DFT results

a bilayer of GaSe-type GaInSe2 (Se-Ga-In-Se from the bottom) on SnSe2 sliding from AbC AbbA to AbC BccB stacking (sites lettered from the bottom, anions in capitals, strained to a common lattice) was studied in rev-vdW-DF2 (remark: not checked against measurements), where its in-plane lattice constant equals 3.871 angstrom, its electrostatic potential step change (top − bottom, in vacuum) equals 12.4 mV and its 2D ferroelectric polarization (half the magnitude of the out-of-plane dipole change per area on switching) equals 0.055 pC/m.
a 4-layer GaSe slab stacked AbbA BaaB AccA CaaC from bottom to top (sites lettered from the bottom, anions in capitals) was studied in rev-vdW-DF2 (remark: not checked against measurements), where its a (constrained to the monolayer lattice constant aML) equals 3.783 angstrom, its potential step (top vacuum minus bottom vacuum) equals -23.2 mV and its P_2D (out of plane, positive upward) equals -0.205 pC/m.